Simulation summary

V7Mo2 in C2/m, (1 0 0) surface, thickness t = 17.9 Å; HISS; work function φ 3.65 eV
CsRh2As2 in I4/mmm, (1 0 1) surface, thickness t = 11.5 Å; DFT-r2SCAN; work function φ 3.89 eV
PtTe5 in P2/m, (1 0 0) surface, thickness t = 5.1 Å; DFT-r2SCAN (remark: doubtful); work function φ 5.11 eV
ZrNbNiP in P21/m, (0 1 0) surface, thickness t = 7.1 Å; DFT-r2SCAN; work function φ 3.77 eV
Ti4Fe in I4/m, (100) surface, 10.6 Å film; DFT-r2SCAN; work function φ 3.78 eV
MgPt2Al in I4/mmm, (1 0 0) surface, thickness t = 8.2 Å; vdW-DF-cx; work function φ 4.31 eV
Ti8In in I4/mmm, (0 0 1) surface, thickness t = 7.8 Å; DFT-PBEsol; work function φ 3.94 eV
Ta4Mo in I4/mmm, (1 0 1) surface, thickness t = 9.5 Å; r2SCAN+SOC; work function φ 3.70 eV
D022 VAl3 in I4/mmm, (100) surface, 5.6 Å film; DFT (LDA); work function φ 4.34 eV
TaPtS2Se2 in Cm, sheet, 1 layer; rVV10 (remark: doubtful); work function φ 4.95 eV
Ta5Rh4Pd in P4/mmm, (101) surface, 5.6 Å film; DFT-r2SCAN; work function φ 4.24 eV
Ru2NiCu5 in P3m1, (11-20) surface, 5.1 Å film; DFT-PBEsol; work function φ 4.54 eV
CaPdCd in Pnma, (0 1 0) surface, thickness t = 8.6 Å; HSEsol; work function φ 3.48 eV
Ru2Co2NiAl5, (11-20) film, about 8 Å thick (on the ordered crystal's own axes); vdW-DF3-opt1; work function φ 4.99 eV
V3Mo2Rh in P4/mmm, (1 0 1) surface, thickness t = 8.6 Å; HISS; work function φ 3.59 eV
B2 VRu, (1 1 0) surface, thickness t = 8.4 Å; SOGGA; work function φ 4.67 eV
Pt4PdNi5 in P4/mmm, (1 1 0) surface, thickness t = 7.6 Å; DFT-HSE06 (remark: doubtful: the run may have ended in a false, metastable or unconverged electronic or spin state); work function φ 4.71 eV
YPdGa in Pnma, (0 0 1) surface, thickness t = 15.0 Å; DFT-r2SCAN; work function φ 3.13 eV
ZrPd4Zn5 in P4/mmm, (1 1 0) surface, thickness t = 4.3 Å; r2SCAN+SOC; work function φ 4.47 eV
Mg2Pd4Sn3, (001) film, about 9 Å thick ({0001} on the underlying hexagonal axes), with Pb for the outermost Sn; DFT-r2SCAN; work function φ 4.32 eV
Cu3Si2 in R-3m, (0001) surface, thickness t = 9.8 Å; DFT-r2SCAN; work function φ 5.07 eV
TaCu in P4/nmm, (001) surface, 15.1 Å film; AM05; work function φ 4.53 eV
Hf2ZrTiN4 in R-3m, (11-20) surface, 4.7 Å film; DFT-PBEsol; work function φ 3.43 eV
Zr2PdAl2 in P4/mbm, (1 0 0) surface, thickness t = 9.7 Å; DFT-PBEsol; work function φ 3.57 eV